Calculated properties

[r2SCAN] CN₂NbTa₂ (Pm), +1.5% shear strain between [100] and [010]: lowest optical phonon at the zone centre (negative if imaginary) = 132.2 cm⁻¹
[r2SCAN] Cs₂F₆RbSc (Fm-3m), on the lattice of Cs2RbAlF6: calculated band gap = 8.18 eV
[optB88-vdW] PtSe₆TiZr (P312) (remark: without LO-TO splitting): top optical phonon = 243 cm-1
[HSE06] AuCd-type NbPt: density of states within about 0.2 eV of the Fermi level = 0.612 states/eV per atom, mean Fermi velocity = 5.037 10⁵ m/s